DFT results

Crystal  Space group  Theory  Remark  Result  experiment
KLiZnSbP(201) surface  P4/nmm, #129  r2SCAN+rVV10  perhaps lowered by a distortion  γ$_{surf}$ 0.51 J/m²  -
ZnBe$_{2}$Te$_{3}$  P6$_{3}$mc, #186  HSE06 with spin-orbit coupling where it matters, over all directions  -  electron effective mass 0.47 mₑ  -
SmTaO$_{4}$ (samarium tantalate)  C2/c, #15  r2SCAN  -  ρ 8.50 g cm⁻³; energy relative to competing phases -65 meV atom⁻¹  density = 8.55 g/cm³ (X-ray diffraction)
Sc$_{4}$Zr$_{5}$(01$\bar{1}$8) surface  R$\bar{3}$m, #166  r2SCAN  -  γ$_{surf}$ 1.51 J/m²  -
Rb2Pb2O3  I213  HSE06  -  V/N 24.6 A^3/atom  -
MgSiAs$_{2}$ (magnesium silicon arsenide)  Pna2$_{1}$, #33  r2SCAN  -  modulus of rigidity 32 GPa; tensile modulus 82 GPa  -
SrAcGaTiO$_{6}$  F$\bar{4}$3m, #216  PBE0  -  calculated band gap 5.63 eV  -
FeNi  I41/amd  r2SCAN  -  enthalpy of formation -0.06 eV per atom  -